With r²SCAN, we obtain for La_Ti in an amorphous HfO2/amorphous SiO2 stack between TiN(001) electrodes with 1.7 excess O per nm² (0.6 Å from the electrode's outer plane at interface 1 (with the amorphous HfO2), at a site bonded to 5 N + 1 O, 8.6×10¹³ per cm²) (remark: one site in one model; only its sign was checked against measurements) an electron barrier shift (positive for an increase in effective work function) of -0.08 eV.